We ran harmonic transition-state theory on RPBE//rev-vdW-DF2 on the reaction CH3OH* → CH3O* + H* on Ir(111) precovered with 1.9 (EtCp) per nm² (1.61 nm² cell) (remark: any barrier to entering the layer is left out) and found that its log10 of the reaction probability per collision from the gas (300 °C, if the layer doesn't block it) is -13.2.
When the decomposition of surface-bound HCHO to surface-bound CH2 and O on Rh(111) with 3.0 coadsorbed PF3 per nm² (in-plane cell area 1.01 nm²) is calculated with harmonic transition-state theory on RPBE//rev-vdW-DF2 (remark: any barrier to entering the layer is left out), the log10 of the reaction probability per collision from the gas (300 °C, if the layer doesn't block it) is -11.6.
When the reaction CH3CH2OH* → CH3CH2O* + H* on Ru(0001) precovered with 4.9 C2H5 per nm² (1.02 nm² cell) is calculated with harmonic transition-state theory on RPBE//rev-vdW-DF2 (remark: the layer has a lower arrangement that the search missed; the layer rearranges into a lower form than its reference; the search may have missed a lower arrangement of the layer; any barrier to entering the layer is left out), the log10 of the reaction probability per collision from the gas (300 °C, if the layer doesn't block it) is -12.4.
We ran harmonic transition-state theory on rev-vdW-DF2 on MoO2Br2* → MoO2Br* + Br* on Mo(321) precovered with 5.4 Al/nm² (in-plane cell area 1.11 nm²) (remark: this method missed its lab check on clean surfaces' barriers; may be too fast, as any rise to the separated fragments isn't counted) and found that its log10 of the reaction probability per collision from the gas (300 °C) is 0.0.